Calculated properties

Compound	Space group	System	Functional	Remark	Result
CoNb2	P-3m1	-3% biaxial strain in (0001), no Poisson relaxation	GGA-PBEsol	-	density of states within about 0.2 eV of the Fermi level 0.900 states/eV per atom; spin polarisation near the Fermi level 18.47 %; largest spin moment on one atom 0.801 μB; magnetocrystalline anisotropy (positive for an easy axis) 0.019 meV/atom; magnetocrystalline anisotropy per volume (positive for an easy axis) 0.220 MJ/m³; orbital moment of the most magnetic element 0.040 μB
Al4Au3Ba2As	P-4m2	-	GGA-PBEsol	-	density of states within about 0.2 eV of the Fermi level 0.563 states/eV per atom; shear modulus (Hill average) 27.83 GPa; Young's modulus (Hill average) 74.14 GPa; elastic constant C11 114.8 GPa; elastic constant C12 45.86 GPa; elastic constant C13 59.83 GPa
PtIrPd6	P4/mmm	-	r²SCAN	-	density of states within about 0.2 eV of the Fermi level 1.607 states/eV per atom
AlNiNbTa	F-43m	in the unit cell of TaMoNiAl	rMS-RPBEl	-	density of states within about 0.2 eV of the Fermi level 1.310 states/eV per atom; mean Fermi velocity 2.347 10⁵ m/s; largest spin moment on one atom 0.002 μB
In3Au3Ni3Sn	P3m1	-	vdW-DF-C09	-	density of states within about 0.2 eV of the Fermi level 0.491 states/eV per atom
Pd2Nb3	I4/mmm	-	r²SCAN	-	density of states within about 0.2 eV of the Fermi level 0.731 states/eV per atom
CuSrCa2O4	Cmmm	in the unit cell of Ca2CdCuO4	TPSS	-	density of states within about 0.2 eV of the Fermi level 0.153 states/eV per atom
Ga2AgPt4Fe	P4/mmm	-	PBEsol+SOC	not the ground state	density of states within about 0.2 eV of the Fermi level 0.679 states/eV per atom; largest spin moment on one atom 2.956 μB; largest orbital moment on one atom, in size 0.085 μB